1. SrHOI (C2/m, No. 12), fixed SrHOBr cell: PBEsol Hill shear modulus 8.57 GPa, E_Hill 24.21 GPa, Poisson's ratio (Voigt–Reuss–Hill average) 0.412, speed of sound (longitudinal, polycrystalline) 3.462 km s⁻¹, vt (polycrystal) 1.342 km s⁻¹
2. Bi2SbS4 (Imma, No. 74): PET-OMat-S (machine-learned potential) Hill shear modulus 18.03 GPa, E_Hill 47.97 GPa, Poisson's ratio (Voigt–Reuss–Hill average) 0.330, speed of sound (longitudinal, polycrystalline) 3.488 km s⁻¹, vt (polycrystal) 1.757 km s⁻¹, ΘD (elastic) 195.2 K
3. α-cristobalite GeO2 (P4_12_12, No. 92): BEEF-vdW Hill shear modulus 25.55 GPa, E_Hill 57.50 GPa, c11 63.93 GPa, c12 5.48 GPa, c13 14.79 GPa [experiment: GeO2 (amorphous, vitreous): Young's modulus = 45 GPa (77 K); GeO2 (rutile, P42/mnm): shear modulus = 150.9 GPa (293 K, Hill average of single-crystal elastic constants, ultrasonic pulse)]
4. Al2Ga2B3N7 (Imm2, No. 44): SevenNet-0 (machine-learned potential) Hill shear modulus 145.1 GPa, E_Hill 365.9 GPa, Poisson's ratio (Voigt–Reuss–Hill average) 0.260, Vickers hardness (empirical model) 21.92 GPa, speed of sound (longitudinal, polycrystalline) 10.07 km s⁻¹, vt (polycrystal) 5.731 km s⁻¹
5. Pd12Nb3Ti (P-3m1, No. 164): SevenNet-0 (machine-learned potential) Hill shear modulus 40.64 GPa, E_Hill 113.8 GPa, c11 252.4 GPa, c12 164.3 GPa, c13 152.8 GPa, c33 265.4 GPa
6. MgCu3 (Pm-3m, No. 221): SevenNet-0 (machine-learned potential) Hill shear modulus 30.18 GPa, E_Hill 81.93 GPa, c11 115.2 GPa, c12 85.97 GPa, c44 48.78 GPa, Poisson's ratio (Voigt–Reuss–Hill average) 0.357
7. BiBa2KO5 (Immm, No. 71): SG4 Hill shear modulus 26.07 GPa, E_Hill 69.95 GPa, Poisson's ratio (Voigt–Reuss–Hill average) 0.342, speed of sound (longitudinal, polycrystalline) 4.260 km s⁻¹, vt (polycrystal) 2.089 km s⁻¹
8. La2RbCsO4 (P-6m2, No. 187): SevenNet-l3i5 (machine-learned potential) Hill shear modulus 27.09 GPa, E_Hill 71.09 GPa, c11 136.8 GPa, c12 54.68 GPa, c13 26.29 GPa, c33 96.12 GPa
9. Pt3Ni5Ge3Si5 (Cm): PET-OMat-S (machine-learned potential) Hill shear modulus 59.32 GPa, E_Hill 157.6 GPa, Poisson's ratio (Voigt–Reuss–Hill average) 0.328, speed of sound (longitudinal, polycrystalline) 5.026 km s⁻¹, vt (polycrystal) 2.540 km s⁻¹, ΘD (elastic) 352.1 K
10. CdS (R3m, No. 160): PBEsol Hill shear modulus 17.46 GPa, E_Hill 47.83 GPa, c11 86.68 GPa, c12 52.27 GPa, c13 44.65 GPa [experiment: CdS (hexagonal, P63mc): shear modulus = 15 GPa (293 K, polycrystal average from single-crystal data), Young's modulus = 42 GPa (polycrystal, 293 K)]
11. Ni4Fe (I4/m, No. 87): PBEsol Hill shear modulus 103.0 GPa, E_Hill 267.8 GPa, Poisson's ratio (Voigt–Reuss–Hill average) 0.300, speed of sound (longitudinal, polycrystalline) 6.280 km s⁻¹, vt (polycrystal) 3.355 km s⁻¹, ΘD (elastic) 508.7 K
12. Sc4SbTe2Se (I4/mmm, No. 139): MACE-MPA-0 (machine-learned potential) Hill shear modulus 34.88 GPa, E_Hill 88.57 GPa, c11 153.1 GPa, c12 15.05 GPa, c13 21.49 GPa, c33 154.3 GPa
13. Sn5Al6 (R-3c, No. 167): PBEsol Hill shear modulus 30.88 GPa, E_Hill 78.14 GPa, c11 93.23 GPa, c12 31.58 GPa, c13 33.01 GPa
14. AgIr2Mg6 (P-3m1, No. 164): MACE-MPA-0 (machine-learned potential) Hill shear modulus 29.87 GPa, E_Hill 80.06 GPa, c11 153.5 GPa, c12 71.44 GPa, c13 41.59 GPa, c33 141.2 GPa
15. Ni7V (P-6m2, No. 187), fixed HfNi7 cell: MACE-MPA-0 (machine-learned potential) Hill shear modulus 69.12 GPa, E_Hill 177.8 GPa, c11 250.1 GPa, c12 99.15 GPa, c13 73.02 GPa, c33 257.2 GPa
16. CsBe4As3 (P4/mmm): LDA Hill shear modulus 39.50 GPa, E_Hill 95.34 GPa, c11 141.6 GPa, c12 9.40 GPa, c13 27.51 GPa